First-principles data

PdSe (space group P4₂/mbc), (1 1 0) surface plane by r2SCAN → specific surface energy 0.77 J m-2
MnFe₇ (space group I4/mmm), (1 1 6) surface plane by r2SCAN → specific surface energy 2.34 J m-2
V₂RhC (space group P6₃/mmc), (101̄1) surface plane by r2SCAN → specific surface energy 2.56 J m-2
Dy₄NiAl (space group F4̄3m), (3 3 1) surface plane, spin-unpolarized by r2SCAN → specific surface energy 1.26 J m-2
Li2PbGeS4 (space group I-42m), (101) surface by r2SCAN (remark: may be polar) → specific surface energy 0.83 J m-2
Sc₂Zn (space group Cmcm), (0 0 1) surface plane by r2SCAN → specific surface energy 1.31 J m-2
Sc₃Ni₂Zn₃ (space group P6̄2m), (101̄0) surface plane, spin-unpolarized by r2SCAN → specific surface energy 1.53 J m-2
CeCrN₂ (space group Pnma), (0 1 4) surface plane by r2SCAN (remark: may be polar) → specific surface energy 1.72 J m-2
ThSi (space group Pnma), (102) surface by r2SCAN → specific surface energy 1.28 J m-2
Ti₆IrGa (space group Pm3̄), (1 0 0) surface plane by r2SCAN → specific surface energy 2.03 J m-2
Na2BeSe2 (space group Ibam), (130) surface by r2SCAN → specific surface energy 0.38 J m-2
BaSrSiS₄ (space group P2₁/m), (0 1 1) surface plane by r2SCAN+rVV10 → specific surface energy 0.48 J m-2